With HSE06, we obtain for C10H18Cl2CoN6 (space group P-1, triclinic) a calculated smallest valence-to-conduction band separation at the same k-point of 3.92 eV.
With r²SCAN, we obtain for AcMg2TaN4 (space group Pmn21, orthorhombic) a calculated smallest valence-to-conduction band separation at the same k-point of 2.67 eV and a calculated band gap with SOC of 2.37 eV.
Calculations on Sr4N2IBr (space group R-3m, rhombohedral) with r2SCAN+rVV10 yield a calculated smallest valence-to-conduction band separation at the same k-point of 2.20 eV and a calculated band gap with SOC of 2.19 eV.
With HSE06, we obtain for Cs3Ge2Br9 (space group P3m1, trigonal) a calculated smallest valence-to-conduction band separation at the same k-point of 1.50 eV and a calculated band gap with SOC of 1.17 eV.